Calculated properties

Task: estimate the rigid-ion Morse (force field) result for TiSiO4 (space group Cmmm) (-1% [001] uniaxial strain).
Answer: strain energy per atom 1.064 meV/atom and uniaxial stress (tension positive) -3.663 GPa

Task: estimate the GGA-PBE result for WZ GaAs (+2.4% [11-20] uniaxial strain).
Answer: strain energy per atom 4.222 meV/atom and uniaxial stress (tension positive) 2.288 GPa

Q: What does GGA-PBE give for NbTi3O8 (space group P2/m) (biaxially strained by +3% in the (100) plane, cell otherwise fixed)?
A: The strain energy per atom is 24.92 meV/atom and the mean biaxial stress (tension positive) is 11.70 GPa.

Q: What does MACE-MPA-0 (machine-learned potential) give for NbTiN2 (space group P4/mmm) (-1% [100] uniaxial strain)?
A: The strain energy per atom is 0.739 meV/atom and the uniaxial stress (tension positive) is -2.303 GPa.

Q: What does SevenNet-l3i5 (machine-learned potential) give for ordered W0.25Mo0.75Si2 (space group C2/m) (biaxially strained by +1.6% in the (001) plane, cell otherwise fixed)?
A: The strain energy per atom is 9.773 meV/atom and the mean biaxial stress (tension positive) is 6.928 GPa.

Task: estimate the GGA-PBEsol result for SnHfPb2O6 (space group P4mm) (biaxially strained by +0.5% in the (001) plane).
Answer: strain energy per atom 0.478 meV/atom and mean biaxial stress (tension positive) 1.357 GPa

Q: What does SevenNet-0 (machine-learned potential) give for a sheet of VNbS4 (+2% biaxial strain in its plane)?
A: The strain energy per atom is 8.441 meV/atom and the average in-plane stress σ2D (+ tensile, − compressive) is 2.041 N/m.

Q: What does PET-OMat-S (machine-learned potential) give for ordered Cd0.75Zn0.25S0.5Se0.5 (space group R3m) (biaxially strained by -3% in the (11-20) plane)?
A: The strain energy per atom is 12.51 meV/atom and the mean biaxial stress (tension positive) is -2.501 GPa.

Q: What does MACE-MPA-0 (machine-learned potential) give for CrCsP2Se7 (space group C2) (-0.5% [100] uniaxial strain)?
A: The strain energy per atom is 0.085 meV/atom and the uniaxial stress (tension positive) is -0.172 GPa.

Task: estimate the Tersoff (force field) result for ordered Si0.5Ge0.5 (space group I-4m2) (+3% axial strain along [110] at fixed cross-section).
Answer: strain energy per atom 8.361 meV/atom and uniaxial stress (tension positive) 4.094 GPa

Q: What does MACE-MPA-0 (machine-learned potential) give for NiMn (space group R-3m) (-3% biaxial strain in the (0001) plane)?
A: The strain energy per atom is 14.55 meV/atom and the mean biaxial stress (tension positive) is -8.076 GPa.

Q: What does MACE-MPA-0 (machine-learned potential) give for ordered PbS0.5Te0.5 (space group Pmm2) (biaxially strained by +3% in the (100) plane, cell otherwise fixed)?
A: The strain energy per atom is 11.72 meV/atom and the mean biaxial stress (tension positive) is 1.770 GPa.